First-principles data

The (100) face of GaIn4NAs4 (space group I-4) (4.5 Å film) was studied in HSE03, where its calculated bandgap equals 0.55 eV.

A neutral S-site vacancy (V_S) (site 4 of 7) in ordered Hf0.75Zr0.25S1.75Se0.25 (space group Pm) (24-atom cell, from the pure elements) was studied in MS1 (remark: doubtful: it includes the strain energy of another functional's geometry), where its formation energy E_f equals 4.07 eV.

Within DFT-r2SCAN, Co-site Mn (Mn_Co) in CoPdGe (space group P-62m) (1 in 9) (remark: not the ground state; doubtful: the cells may differ in a second way, such as a distortion that only some of them made, so their differences needn't come from the stated change) is found to have a substitutional energy of -1.18 eV.

Within PET-OMat-S (machine-learned potential), La6SbBi5 (space group C2/m) (remark: without LO-TO splitting) is found to have a maximum zone-center phonon frequency (no LO-TO splitting) of 130 1/cm.

Within DFT-HSE06, MgO (space group Fm-3m) is found to have a calculated max. energy gap near EF of 6.542 eV and a calculated energy gap between occupied and unoccupied states of 6.542 eV. In experiments on it, the band gap is 7.8 eV (magnesia).

Ag2HgGeSeTe3 (space group Cm) was studied in vdW-DF2, where its density of states N(E) averaged over approximately EF ± 0.2 eV equals 0.079 states/eV per atom.

ZnFe5 (space group Cmmm) was studied in MS-PBEl, where its density of states N(E) averaged over approximately EF ± 0.2 eV equals 0.602 states/eV per atom, its spin polarisation of the electronic states near the Fermi level equals 13.58 % and its largest atomic spin magnetic moment equals 2.521 μB.

Mo-site vanadium in a sheet of MoCu2Se4 (1 in 4) was studied in DFT-PBEsol, where its electron work function equals 5.39 eV.